crystal  space group  method  remark  reciprocal of the direction-averaged inverse hole effective mass [mₑ]
Sc$_{2}$GeSe$_{4}$  No. 227  TM  -  0.377
AgHfNbO$_{5}$  No. 15  r2SCAN  doubtful  3.967